First-principles data

[rev-vdW-DF2 on r²SCAN+rVV10 geometries] one H2O molecule on a free-standing h-BN monolayer with a pore of four hexagons fused like pyrene (16 atoms removed), each of the 10 pore-edge atoms saturated by one H, side-asymmetric relaxed defect, upper side defined by convention (remark: r2SCAN+rVV10 missed its lab check on the few such cases measured): physisorption energy on the upper side, negative if bound = -0.330 eV
[RPBE//r²SCAN+rVV10] clean AlAs(001) with the β form of the centred (4×4) reconstruction, reaction GaCH3(g) → GaCH3* (adsorption of a growth species), simulation cell of area 1.28 nm² (remark: not checked against measurements; a bond of the slab itself opens): adsorption energy, E_ads < 0 for a bound state = -1.18 eV
[RPBE on rescaled rev-vdW-DF2 geometries] atomic F on the Si-terminated IrSi(011) surface, axes b < a < c, 1.3 F atoms/nm², most stable site (remark: the same calculation in rev-vdW-DF2 missed its lab check on pure metals): chemisorption energy of F relative to HF(g) − ½ H2(g), negative if exothermic = -1.45 eV